Calculated properties

We ran PBEsol on the 1/2⟨110⟩ pure edge dislocation in gold (space group Fm-3m) (1/2⟨110⟩(111) slip system, dislocation line along ⟨112⟩, dipole array with a core–core distance of 26 Å) (remark: not checked against measurements; the shear moduli aren't converged; includes a splitting whose width the cell sets) and found that its core energy (core radius b) is 0.059 eV/Å.